{"compound": "AlF3", "space_group": "Pm-3m", "system": "-1% biaxial strain in the (001) plane", "method": "vdW-DF-cx", "remark": "doubtful", "hole mass (harmonic mean over directions) [m_e]": 2.622}